compound	space group	system	theory	remark	²⁷Al Fermi contact coupling A$_{iso}$ [MHz]	b(²⁷Al) = (A$_{∥}$ − A$_{iso}$)/2 [MHz]
wurtzite AlN	P6$_{3}$mc, no. 186	Al-site Mg paired with Al-site Si (Mg$_{Al}$–Si$_{Al}$), charge +1, spin 1/2, about C1 symmetry, nucleus: Al with 4 N at 1.86 to 1.91 Å, 1.91 Å from the atom with the most spin	r2SCAN on HSE06 geometries	the isotropic part lacks core polarization	-22.7	0.67
rutile TiO2	P42/mnm	Al on Ti's site next to Ga on Ti's site, charge -1, spin 1/2, about C1 symmetry, nucleus: Al with 6 O at 1.86 to 1.96 Å, part of the defect, 1.96 Å from the atom with the most spin	r2SCAN on HSE06 geometries	this charge is never the stable one; the isotropic part lacks core polarization	-18.5	0.84
alpha-Al2O3	R-3c	Cl on O's site next to Ga on Al's site, charge +2, spin 1/2, about C1 symmetry, nucleus: Al with 6 O at 1.83 to 1.98 Å, 1.94 Å from the atom with the most spin	DD-PBE0 on HSE06 geometries	the isotropic part lacks core polarization	-13.7	0.85
wurtzite GaN	P63mc	Al on Ga's site next to B on Ga's site, charge +1, spin 1/2, about Cs symmetry, nucleus: Al with 4 N at 1.88 to 1.89 Å, part of the defect, 1.89 Å from the atom with the most spin	DD-PBE0 on HSE06 geometries	the isotropic part lacks core polarization	-27.6	1.11
h-BN	P63/mmc	Al on B's site next to B on N's site, at the measured lattice, charge -1, spin 1/2, about Cs symmetry, nucleus: Al with 3 N at 1.77 to 2.05 Å and 1 B at 1.91 Å, part of the defect, 1.91 Å from the atom with the most spin	PBEsol on HSE06 geometries	the isotropic part lacks core polarization	234	20.8
monoclinic HfO$_{2}$	P2$_{1}$/c, no. 14	Hf-site Al paired with Hf-site Y (Al$_{Hf}$–Y$_{Hf}$), charge -1, spin 1/2, about C1 symmetry, nucleus: Al with 6 O at 1.85 to 2.16 Å, part of the defect, 1.88 Å from the atom with the most spin	HSE	this charge is never the stable one; the isotropic part lacks core polarization	-13.1	0.82
HfZrO4	Pc	Al on Hf's site next to Al on Zr's site, polar orthorhombic phase, Hf and Zr in alternate (001) planes, charge -1, spin 1/2, about C1 symmetry, nucleus: Al with 6 O at 1.85 to 1.99 Å, part of the defect, 1.99 Å from the atom with the most spin	DD-PBE0 on HSE06 geometries	this charge is never the stable one; the isotropic part lacks core polarization	-22.2	0.86
wurtzite ZnO	P6$_{3}$mc, no. 186	Zn-site Ag paired with Zn-site Al (Ag$_{Zn}$–Al$_{Zn}$), charge +1, spin 1/2, about C1 symmetry, nucleus: Al with 4 O at 1.75 to 1.79 Å, part of the defect, 3.46 Å from the atom with the most spin	r2SCAN on HSE06 geometries	the isotropic part lacks core polarization	-0.23	0.26
bixbyite In2O3	Ia-3	Al on In's site next to N on O's site, charge +2, spin 1/2, on the In site with 6 O at a mean 2.19 Å, about C1 symmetry, nucleus: Al with 4 O at 1.85 to 1.96 Å and 1 N at 1.91 Å, part of the defect, 1.91 Å from the atom with the most spin	DD-PBE0 on HSE06 geometries	the isotropic part lacks core polarization	-22.3	1.41
C	Fd-3m	Al on C's site next to B on C's site, charge +1, spin 1/2, about Cs symmetry, nucleus: Al with 3 C at 1.80 to 1.84 Å and 1 B at 1.92 Å, part of the defect, 1.84 Å from the atom with the most spin	DD-PBE0 on HSE06 geometries	probably depends on the cell's size; the isotropic part lacks core polarization	-51.0	17.4
beta-Ga$_{2}$O$_{3}$	-	Ga-site Al paired with Ga-site Zn (Al$_{Ga}$–Zn$_{Ga}$), charge 0, spin 1/2, on the Ga site with 4 O at a mean 1.84 Å and the Ga site with 6 O at a mean 2.00 Å, about C1 symmetry, nucleus: Al with 6 O at 1.87 to 1.99 Å, part of the defect, 1.96 Å from the atom with the most spin	DD-PBE0 on HSE06 geometries	the isotropic part lacks core polarization	-16.8	1.03